Computed values

According to HSE06, a vacancy on the Ge sublattice (VGe) in GeSb2Te4 (space group #160) (remark: further charges may be stable) has a (0/-1) level relative to the valence band maximum of 0.00 eV, a (0/-1) level's depth below the conduction band minimum of 0.40 eV, a (-1/-2) level relative to the valence band maximum of 0.00 eV and a (-1/-2) level's depth below the conduction band minimum of 0.40 eV. At the r2SCAN+rVV10 with HSE06 band edges level, antisite Br on the I sublattice (BrI) in PbIBr (space group #62) (in the growth that favours it most) shows a ΔHf (EF = E_VBM + Eg/2) of 0.08 eV. According to r2SCAN, the YRhSi(100) surface (space group #62) (terminated by Rh over Si and, on the other side, terminated by 2 Y over Rh) has an average surface energy of 1.78 J/m² and an average of the principal surface stresses (mean of both faces, tension positive) of 2.2 N/m. According to r2SCAN+U, a random alloy of Ni0.125Mg0.875WO4 (space group #13) has a mean nearest-neighbour Ni–O distance of 2.08 angstrom and a mean nearest-neighbour Mg–O distance of 2.09 angstrom. According to r2SCAN with HSE06 band edges, the Dy self-interstitial (Dy_i) in Dy2OS2 (space group #62) has a ZPL energy for hole capture by the +2 charge state of 2.12 eV, a relaxation energy for hole capture in charge state +2 of 0.48 eV, a mean energy of the phonons coupled to hole capture by a centre of charge +2 of 34 meV, a S (Huang–Rhys, lower bound) for h⁺ capture at q = +2 of 14.2, a classical barrier for nonradiative hole capture in charge state +2 of 1.39 eV and an emission maximum assuming radiative hole capture by a center of charge +2 of 1.64 eV. According to r2SCAN+rVV10 with HSE06 band edges, Ag on Ga's site in Ag2GaAlTe4 (space group I-4) (remark: further charges may be stable) has a ZPL energy for hole capture by the -2 charge state of 0.87 eV, a relaxation energy for hole capture in charge state -2 of 0.06 eV, an emission maximum assuming radiative hole capture by a center of charge -2 of 0.80 eV and an emission linewidth at 300 K for hole capture by the -2 charge state of 0.13 eV. According to PBE0, the In–C complex (InHf–CO) in monoclinic HfO2 (space group #14) has a binding energy Eb (energy cost of separating the pair) for C_O^+4 + In_Hf^-1 → (C_O–In_Hf)^+3 of 1.43 eV, a binding energy Eb (energy cost of separating the pair) for C_O^+1 + In_Hf^-1 → (C_O–In_Hf)^0 of 0.72 eV and a binding energy Eb (energy cost of separating the pair) for C_O^-2 + In_Hf^-1 → (C_O–In_Hf)^-3 of -0.19 eV. At the r2SCAN with HSE06 band edges level, a vacancy on the Ti sublattice (VTi) in ordered PbZr0.25Ti0.75O3 (space group #107) (site 2a at 0 0 0.77, in the growth that favours it most) (remark: further charges may be stable) shows a formation energy (charge +1, Fermi level at VBM) of 4.51 eV, a formation energy (charge 0, Fermi level at VBM) of 4.65 eV, a formation energy (charge -1, Fermi level at VBM) of 5.58 eV, a formation energy (charge -2, Fermi level at VBM) of 6.62 eV and a formation energy (charge -4, Fermi level at VBM) of 7.09 eV. According to r2SCAN, the Ca2V2O7(001) surface (space group #12) (terminated by a half-occupied layer of Ca over 2 O) has a Ca surface-atom displacement along the outward normal, referenced to the slab center of -1.51 angstrom. At the HSE06 level, the SrTa4O11(10-12) surface (space group #182) (terminated by O over Ta2O, O and 5 O, from the bulk band edges) shows an electron affinity of 2.78 eV. At the r2SCAN with HSE06 band edges level, a vacancy on the N sublattice (VN) in Mg2GaPN4 (space group #31) (site 4b at 0.22 0.81 0.09, in the growth that favours it most) (remark: further charges may be stable) shows a formation energy (charge +3, Fermi level at VBM) of -0.90 eV, a formation energy (charge +2, Fermi level at VBM) of -0.45 eV, a formation energy (charge +1, Fermi level at VBM) of 0.15 eV, a formation energy (charge 0, Fermi level at VBM) of 2.48 eV and a formation energy (charge -1, Fermi level at VBM) of 5.42 eV. According to r2SCAN with HSE06 band edges, H in an interstitial position (H_i) in LiAg2PS4 (space group #121) (in the growth that favours it most) has a ΔHf (EF = E_VBM + Eg/2) of 1.73 eV. According to r2SCAN with HSE06 band edges, a vacancy on the Sr sublattice (VSr) in Sr2SnO4 (space group #64) has a (-1/-2) level relative to the valence band maximum of 1.60 eV and a (-1/-2) level's depth below the conduction band minimum of 3.00 eV. At the r2SCAN level, the (100) surface of Eu5Pb3 (space group I4/mcm) (ending in Eu over Pb) shows a WF of 3.24 eV. At the r2SCAN level, a random alloy of Ir0.25Pt0.75Ge (space group #62) shows a ΔH_mix of -27.4 meV per atom, a regular solution parameter Ω of -0.292 eV per shared site, a crystal density of 13.75 g/cm^3 and a (V − V_Vegard)/V_Vegard of -0.7 %. According to r2SCAN with HSE06 band edges, N substituting for O (NO) in RbSmO2 (space group #166) has a full width at half maximum of the emission band at 300 K for electron capture at charge 0 of 0.60 eV.